[r2SCAN] monoclinic HfN6Zr5 (space group C2/m): Hf 5d orbital occupancy per atom = 2.3, occupied Hf 5d band center relative to the Fermi level = -4.89 eV, Zr 4d orbital occupancy per atom = 2.5, occupied Zr 4d band center relative to the Fermi level = -4.26 eV, N 2p orbital occupancy per atom = 4.1, occupied N 2p band center relative to the Fermi level = -5.44 eV
[r2SCAN] PbCr3S5 (space group C2/m): DOS at the Fermi level (SOC included) = 0.23 per eV per atom
[r2SCAN] tetragonal AlCaMgZn2 (space group I-4m2): density of states at the Fermi level = 0.46 per eV per atom
[r2SCAN] tetragonal F4In2Y (space group I4/mmm): calculated band-gap energy = 0.00 eV
[r2SCAN+rVV10 shifted to the HSE06 gap] triclinic C18H18CoN4O6 (space group P-1): principal refractive index at 589 nm (axis close to the bc-plane normal) = 1.59, n(589 nm) at 20° from c = 1.80, n(589 nm) at 10° from the b axis = 1.91
[r2SCAN] Ba3Sr3Ca2 (space group Immm): bulk modulus B0 = 11 GPa
[r2SCAN+rVV10] trigonal Ni2PdTe6 (space group P-31m): magnitude of the Pd quadrupole coupling constant = 23.9 MHz, position of the highest-frequency peak in the palladium NQR spectrum = 7.17 MHz, main component Vzz of the EFG tensor at Te = 11.2 ×10²¹ V/m², EFG asymmetry parameter η at the Te site = 0.47
[r2SCAN] monoclinic Cu2La5Ni5 (space group C2/m): mean Bader basin volume V_Bader of La = 23.0 Å3, mean Bader basin volume V_Bader of Ni = 20.5 Å3, mean Bader basin volume V_Bader of Cu = 17.9 Å3
[r2SCAN+rVV10] tetragonal Br10Cd3Rb4 (space group I4/mmm): NN Cd–Br separation = 2.68 angstrom, NN Rb–Br separation = 3.38 angstrom
[r2SCAN+rVV10] rhombohedral Br2Gd2Pt (space group R-3m): calculated band gap with SOC = 0.00 eV
[r2SCAN+rVV10] K2Bi2SeS3 (space group P1): mean atomic volume = 29.9 A^3/atom
[r2SCAN+rVV10] orthorhombic Ce2Rb2S5 (space group Cmce): rigidity modulus = 20.6 GPa, elastic modulus (E) = 53.7 GPa, Poisson's ratio ν = 0.30, ρ_calc = 4.29 g cm⁻³, modulus of hydrostatic compression = 44.8 GPa, universal anisotropy factor AU = 1.3
[r2SCAN] La(HSO4)3 (space group P63): energy above the hull (EAH) = 0.0 meV per atom, crystal binding energy relative to isolated atoms = 4.56 eV atom⁻¹, ρ_calc = 3.10 g cm⁻³
[r2SCAN] triclinic Al3Au6La (space group P1): rigidity modulus = 28.1 GPa, elastic modulus (E) = 77.6 GPa, Poisson's ratio ν = 0.38, ρ_calc = 11.9 g cm⁻³, modulus of hydrostatic compression = 105 GPa, universal anisotropy factor AU = 1.5
[r2SCAN] monoclinic Ga5Zn6 (space group C2/m): Zn 3d orbital occupancy per atom = 10, occupied Zn 3d band center relative to the Fermi level = -7.88 eV, Ga 4s orbital occupancy per atom = 1.4, occupied Ga 4s band center relative to the Fermi level = -5.91 eV, Ga 4p orbital occupancy per atom = 2.5, occupied Ga 4p band center relative to the Fermi level = -4.02 eV
[r2SCAN] tetragonal BiIn5Sn (space group P4/mmm): mean Bader basin volume V_Bader of In = 27.0 Å3, mean Bader basin volume V_Bader of Sn = 28.7 Å3, mean Bader basin volume V_Bader of Bi = 37.8 Å3
[r2SCAN] tetragonal AuPd3Pt2 (space group P4/mmm): unscreened Drude plasma frequency ħω_p = 6.00 eV, lowest bare plasma energy over all polarisations = 5.39 eV, −Re(ε)/Im(ε) at a wavelength of 633 nm = 0.91, solar-weighted absorptance of an optically thick sample = 24 %, T_vis of a 10 nm film = 22 %, spectral width of the hyperbolic regime = 0.00 eV
[r2SCAN] cubic Mg3Rh2Si (space group Fd-3m): imaginary part of the interband dielectric function at 0.5 eV = 60, imaginary part of the interband dielectric function at 0.75 eV = 34, imaginary part of the interband dielectric function at 1 eV = 29, imaginary part of the interband dielectric function at 1.25 eV = 24, imaginary part of the interband dielectric function at 1.5 eV = 23, imaginary part of the interband dielectric function at 2 eV = 23
[r2SCAN] monoclinic Ga2La8Sb (space group C2/m): spectral reflectance R(λ) at 450 nm = 60 %, spectral reflectance R(λ) at 550 nm = 63 %, spectral reflectance R(λ) at 633 nm = 64 %, spectral reflectance R(λ) at 650 nm = 64 %
[r2SCAN+rVV10] trigonal B2HfLi2O6 (space group P-3): mean Bader basin volume V_Bader of Li = 3.4 Å3, mean Bader basin volume V_Bader of Hf = 9.8 Å3, mean Bader basin volume V_Bader of B = 1.6 Å3, mean Bader basin volume V_Bader of O = 16.0 Å3
[HSE06] tetragonal Cl7Fr3Mn2 (space group I4/mmm): calculated minimum direct band gap = 5.43 eV, calculated band gap with SOC = 5.28 eV
[r2SCAN] monoclinic Au2IrSc8 (space group C2/m): Sc 3d orbital occupancy per atom = 1.9, occupied Sc 3d band center relative to the Fermi level = -1.60 eV, Ir 5d orbital occupancy per atom = 8.1, occupied Ir 5d band center relative to the Fermi level = -3.21 eV, Au 5d orbital occupancy per atom = 9.5, occupied Au 5d band center relative to the Fermi level = -5.39 eV
[r2SCAN+rVV10] monoclinic Br3Pb3Sb (space group P2_1/m): calculated minimum direct band gap = 0.93 eV, calculated band gap with SOC = 0.29 eV
[r2SCAN] β-Li3O4Ta: bulk-to-shear modulus ratio = 1.57, speed of longitudinal sound waves = 5.63 km s⁻¹, shear sound velocity = 3.31 km s⁻¹, Debye velocity = 3.67 km s⁻¹, θD = 519 K, lower limit of lattice thermal conductivity = 1.5 W/m·K
[r2SCAN] cubic Ga6La2Ru (space group Fm-3m): mean atomic volume = 19.9 A^3/atom
[r2SCAN] Mg3Pd2In4 (space group C2/m): real part of the dielectric constant at a wavelength of 633 nm = -15, ε2 at 633 nm = 21
[r2SCAN shifted to the HSE06 gap] cubic CaCs2O6Pu (space group Fm-3m): refractive index extrapolated to infinite wavelength = 2.11, electronic part of the relative permittivity (εel) = 4.43, n at 589 nm = 2.24, lowest photon energy with direct absorption coefficient α_dir ≥ 1 μm⁻¹ = 2.37 eV, calculated optical absorption onset relative to Eg = 0.01 eV, lowest photon energy with direct absorption coefficient α_dir ≥ 10 μm⁻¹ = 3.41 eV
[r2SCAN] RbTlPbF4 (space group I4mm): m*_DOS (electrons) = 2.5 m_e, electron effective density of states (Nc) at 300 K = 9.7e+19 per cm³, ΔE to next CB = 0.41 eV, hole eff. mass = 2.8 m_e, mdh* = 6.8 m_e, 300 K effective density of valence-band states NV = 4.5e+20 per cm³
[r2SCAN] orthorhombic As2Th (space group Pnma): formation energy per atom = -1.22 eV atom⁻¹
[r2SCAN] tetragonal Co9MoTa2 (space group P4/mmm): total magnetic moment per atom = 0.38 μB per atom
[r2SCAN] orthorhombic AuGa3Hf4 (space group Pmm2): formation energy per atom = -0.54 eV atom⁻¹
[r2SCAN+rVV10] monoclinic AgI4In2Li (space group P2/m): NN Li–I separation = 3.03 angstrom, NN Ag–I separation = 3.05 angstrom, NN In–I separation = 3.42 angstrom